{"compound": "monoclinic V2IrTe6(110)", "space_group": "C2/m", "system": "7.7 Å thick", "method": "r²SCAN", "work function [eV]": 5.20}
{"compound": "ordered In0.25Ga0.75", "system": "slab cut parallel to the (100) plane, film thickness ca. 8 Å, Miller indices {110} in the underlying tetragonal lattice, Sn substitution at the outermost Ga positions", "method": "GGA-PBEsol", "work function [eV]": 4.17}